Calculated properties

According to PBEsol, MgCO$_{3}$ (P321, no. 150) (ε_[0001] = +2%, uniaxial) has an elastic strain energy of 1.422 meV per atom and a uniaxial stress σ (positive in tension) of 2.751 GPa.

According to PBEsol, Li2RhO2F (P-3m1) has an electron effective mass m* of 1.30 m_e.

According to MN15, Na$_{2}$HgSe$_{2}$ (I4/mmm, no. 139) (+1.6% (001) biaxial strain) has a calculated energy gap of 3.25 eV.

According to HSE06, Sn$_{2}$InN (R3m, no. 160) has a DOS within ~0.2 eV of E$_{F}$ of 0.317 states/eV per atom and a mean Fermi speed of 9.251 10⁵ m/s.